Simulation summary

Task: estimate the r²SCAN+rVV10 result for a surface O atom (bonded to Si, and to Si of the adsorbate; 0.4 Å below the adsorbate-free surface's top heavy atom) beside the adsorbed product of the step O-SiH(NMe2)2* → O-SiH2(NMe2)* + MeN=CH2 (earlier: SiH(NMe2)3 binds at O-H and loses NMe2 as HNMe2) on amorphous SiO2 with a surface OH density of 4.1 nm⁻² (coverage 0.69 per nm²) (remark: one small patch, and a learned potential made the glass; the surface is metastable, as it has a lower form; the product may have lower forms).
Answer: oxygen–silicon bond length 1.61 Å and r(O_surf–Si_ads) 1.63 Å